Simulation summary

r2SCAN+rVV10 gives the (11-21) surface of Lu3NiRhIn4 (P-6) (no spin) a surface energy of 1.5 J/m².

r2SCAN+rVV10 gives CuPt-ordered In2SbAs (R3m, No. 160) a volume of 31 Å³ per atom.